Computed values

Compound & Symmetry & System & Method & Remark & Result \\
\hline
BeZnTe$_2$ (110) & I$\bar{4}$2d & 6.2 Å film & DFT-r2SCAN & - & surface energy σ 0.39 J/m^2 \\
In$_3$GaN$_2$As$_2$ (010) & Cm & 9.6 Å film & HISS & - & conduction band minimum below the vacuum level 4.25 eV \\
TiAl2 & P63/mmc & (10-10) surface, 13.2 Å film & BEEF-vdW & doubtful: it includes the strain energy of another functional's geometry & surface energy σ 1.63 J/m^2 \\
Sc$_4$ZnC$_2$Bi & P$\bar{6}$m2 & tungsten-on-scandium substitution (site 2 of 2), 1 in 16 & DFT-r2SCAN & - & lattice constant a 3.375 angstrom; lattice parameter c 14.31 angstrom; average of the 3 shortest interatomic distances from the doping site 2.060 angstrom; relative change in volume per atom -2.365 % \\
Y$_8$Ti (100) & I4/mmm & 10.4 Å film & DFT (LDA) & - & calculated band gap E$_g$ 0.00 eV \\
HfTi3Mn2 & P4/mmm & - & PET-OMat-S (machine-learned potential) & - & ΔE$_f$ -0.16 eV per atom \\
ScSb$_3$Se$_6$ & P1 & neutral selenium-on-antimony antisite defect (site 2 of 3), 30-atom cell, from the pure elements & rVV10 & - & defect formation energy 1.49 eV \\
Mo$_3$VSeTe$_7$ & P3m1 & - & DFT-r2SCAN & - & highest spin moment of any atom 1.203 Bohr magnetons \\
SrInClBr$_2$ (010) & P2$_1$/m & 14.1 Å film & r²SCAN+SOC & - & conduction band minimum below the vacuum level 2.28 eV \\
NbVO5 & Pmn21 & - & r²SCAN+D3(BJ) & - & orientationally averaged effective hole mass (harmonic average) 2.144 m₀ \\
Hf$_2$Mn$_3$Ga & P6$_3$/mmc & - & optB88-vdW & - & mean density of states in a window of roughly ±0.4 eV centred on E$_F$ 1.012 states/eV per atom \\
La2Co2PbGe3Si2 & C2 & - & DFT-PBEsol & - & ΔE$_f$ -0.57 eV per atom \\
Au$_3$Cu$_7$ (100) & C2/m & 6.6 Å film & r²SCAN-L & doubtful & vacuum work function 4.59 eV \\
vacancy-ordered double perovskite rubidium hafnium chloride & - & - & TM & doubtful: it includes the strain energy of another functional's geometry & ΔE$_f$ -2.13 eV per atom \\
WMo$_2$Se$_4$Te$_2$ & - & bismuth-on-selenium substitution (site 2 of 4) in a sheet, 1 in 12 & revTPSS & doubtful & conduction band minimum below the vacuum level 5.20 eV \\
AgNCO & Cmcm & scandium-on-silver substitution, 8.33% Sc & r²SCAN+rVV10 & doubtful & lattice constant a 3.410 angstrom; relative change in volume per atom -1.587 % \\
Ca2Zn3Ga4Al & P-4m2 & neutral Zn-on-Ga antisite (site 2 of 3), 40-atom cell & DFT-r2SCAN & - & mean radial displacement of the defect's first coordination shell (positive outward) -0.022 angstrom; largest displacement of a host atom 0.043 angstrom \\
Ag$_2$Ga & P2/m & - & DFT-PBEsol & - & mean density of states in a window of roughly ±0.4 eV centred on E$_F$ 0.306 states/eV per atom \\
Sr2MnReSi2 & P-4m2 & - & r²SCAN+rVV10 & - & calculated band gap E$_g$ 0.00 eV \\
IrCo$_{14}$Ni & P4/mmm & gold-on-cobalt substitution (site 5 of 5), 1 in 28 & DFT-r2SCAN & - & lattice constant a 5.042 angstrom; lattice parameter c 7.133 angstrom; average of the 12 shortest interatomic distances from the doping site 2.597 angstrom; relative change in volume per atom 1.922 % \\
LaSeO$_3$F & P2$_1$/m & - & DFT-HSE06 & - & cell volume per atom 19.6 Å³/atom \\
ordered Y$_2$Se$_{2.5}$Te$_{0.5}$ & C2/m & neutral fluorine interstitial, 30-atom cell, from the pure elements & SCAN+rVV10 & doubtful: it includes the strain energy of another functional's geometry & defect formation energy -2.62 eV \\
Sr2Cu4AlGe3 & C222 & Pd substituting for Cu (site 3 of 3), 1 in 12 & DFT-r2SCAN & - & mean density of states in a window of roughly ±0.4 eV centred on E$_F$ 0.399 states/eV per atom \\
NaAg$_3$S$_2$ & Fd$\bar{3}$m & copper-on-silver substitution, 1 in 12 & DFT (LDA) & doubtful: it includes the strain energy of another functional's geometry & substitution energy -0.01 eV \\
CaGa$_2$As$_2$O$_7$ & R32 & - & DFT-PBEsol & - & ΔE$_f$ -1.89 eV per atom \\
infinite-layer SrCuO2 & P4/mmm & Ga substituting for Cu, 1 in 8 & r²SCAN-L & doubtful: it includes the strain energy of another functional's geometry & substitution energy -1.64 eV \\
Mg$_4$IrCu & P4/mmm & neutral magnesium-on-copper antisite defect, 24-atom cell, from the pure elements & DFT-HSE06 & doubtful: it includes the strain energy of another functional's geometry & defect formation energy 0.75 eV \\
Si2S3O & C2 & - & RPA@r²SCAN & - & ΔE$_f$ -1.33 eV per atom \\
3R-WS2 & R3m & sheet, 2 layers & HSEsol & doubtful & conduction band minimum below the vacuum level 3.89 eV \\
chalcopyrite zinc germanium arsenide & - & rhodium-on-zinc substitution, 1 in 8 & DFT-HSE06 & doubtful: it includes the strain energy of another functional's geometry & substitution energy 1.12 eV \\
YCuBi2 & P4/nmm & - & r²SCAN+D3(BJ) & doubtful & mean density of states in a window of roughly ±0.2 eV centred on E$_F$ 0.309 states/eV per atom \\
Ti$_2$Pt$_2$S$_3$Se$_5$ & Pm & neutral sulfur vacancy (site 1 of 3), 24-atom cell, from the pure elements & MACE-MPA-0 (machine-learned potential) & doubtful: it includes the strain energy of another functional's geometry & defect formation energy 2.35 eV \\